First-principles data

| Compound | Space group | Method | Remark | Result |
|---|---|---|---|---|
| Ge2H6O2Se | Cmcm, #63 | r2SCAN+D3(BJ) | doubtful | effective mass of electrons 0.89 m₀ |
| CsCl-type IrAl | - | r2SCAN | - | density of states N(E) averaged over approximately E_F ± 0.2 eV 0.216 states/eV per atom; polycrystalline shear modulus in the Voigt-Reuss-Hill approximation 110.1 GPa; VRH Young's modulus 288.2 GPa; C11 351.5 GPa; C12 201.9 GPa; C44 142.7 GPa |